DFT results

Ag4B9Se9 (P-1) by r2SCAN shifted to the HSE06 gap → refractive index in the long-wavelength limit 2.40, optical permittivity ε_opt 5.76, 589 nm refractive index 2.64, long-wavelength birefringence 0.162, birefringence value (Δn) at λ = 589 nm 0.241, E_onset (direct absorption, α = 1/μm) 2.19 eV
AgNbF6 (P42/mcm) by DFT (r2SCAN) → 4d-projected electron count per Ag site in the occupied bands 9.9, band center ε_4d − E_VBM of occupied Ag states -0.41 eV, 4d-projected electron count per Nb site in the occupied bands 2.2, band center ε_4d − E_VBM of occupied Nb states -5.64 eV, 2p-projected electron count per F site in the occupied bands 5.5, band center ε_2p − E_VBM of occupied F states -4.12 eV
CaCuW2O8 (P-1) by DFT (r2SCAN) → K/G 1.96, longitudinal sound velocity 4.61 km s⁻¹, S-wave velocity VS 2.54 km s⁻¹, average sound velocity 2.83 km s⁻¹, Debye characteristic temperature 362 K, minimum lattice thermal conductivity 1.0 W/mK
Ca2Rh5GaB2 (P4/mbm) by DFT (r2SCAN) → zz component of the Ca electric-field-gradient tensor in its principal axis system 5.08 ×10²¹ V/m², EFG asymmetry (Ca) 0.45, magnitude of e²qQ/h at the Ca site 5.02 MHz, highest Ca NQR frequency 1.05 MHz, zz component of the Ga electric-field-gradient tensor in its principal axis system 5.50 ×10²¹ V/m², EFG asymmetry (Ga) 0.00
Ca2AuGa2 (C2/m) by DFT (r2SCAN) → ε2^inter(3 eV) 6.7, ε2^inter(5 eV) 5.8
Sb3SeS3 (P-1) by r2SCAN+rVV10 → elastic stiffness constant C45 3.2 GPa, elastic stiffness constant C46 -0.8 GPa, elastic stiffness constant C56 0.9 GPa
NiRh3Ga4 (Fmmm) by DFT (r2SCAN) → ωp 5.58 eV, root mean square (RMS) electron velocity on the Fermi surface 6.57 ×10⁵ m/s, product of electrical resistivity ρ and carrier mean free path λ 11.2 ×10⁻¹⁶ Ω m², min. plasma freq. 4.19 eV, maximum plasma frequency 7.05 eV, product of resistivity and electron mean free path along the most favourable axis 6.93 ×10⁻¹⁶ Ω m²
Zn3Rh3O8 (R-3m) by DFT (r2SCAN) → ωp 0.58 eV, root mean square (RMS) electron velocity on the Fermi surface 0.95 ×10⁵ m/s, product of electrical resistivity ρ and carrier mean free path λ 148 ×10⁻¹⁶ Ω m², min. plasma freq. 0.14 eV, maximum plasma frequency 0.70 eV, product of resistivity and electron mean free path along the most favourable axis 101 ×10⁻¹⁶ Ω m²
HfTa14Nb (Cmmm) by DFT (r2SCAN) → width of the photon-energy range with hyperbolic dispersion 0.00 eV, average imaginary part of the interband relative permittivity (800–2500 nm) 18
Sr4Pd2Zn (Cm) by DFT (r2SCAN) → mean atomic volume 32.7 Å³/atom
TlCdRhCl6 (P312) by r2SCAN+rVV10 shifted to the HSE06 gap → refractive index in the long-wavelength limit 1.98, optical permittivity ε_opt 3.93, 589 nm refractive index 2.07, long-wavelength birefringence 0.019, birefringence value (Δn) at λ = 589 nm 0.034, Abbe number 14
ScInSn2Cl8 (P-1) by r2SCAN+rVV10 → E_hull 46 meV/atom, energy of cohesion 3.61 eV per atom, crystal density 3.50 g/cc, formation enthalpy with spin-orbit coupling -1.576 eV per atom
rock-salt scandium phosphide (Fm-3m) by DFT (r2SCAN) → Sc-3d N(EF) per eV per Sc atom 0.12, P-3p N(EF) per eV per P atom 0.080
Eu3N2Cl (P63/mmc) by DFT (r2SCAN) → magnetic polarization J 2.00 T, spin polarization at the Fermi level 100 %
SrRuP (P4/nmm) by r2SCAN+rVV10 → average Sr Bader charge 1.04 e, average Ru Bader charge -0.20 e, average P Bader charge -0.82 e
Ag5ZnGa (P4/mmm) by DFT (r2SCAN) → mean Bader basin volume V_Bader of Ag 18.8 Å3, mean Bader basin volume V_Bader of Zn 13.4 Å3, mean Bader basin volume V_Bader of Ga 15.9 Å3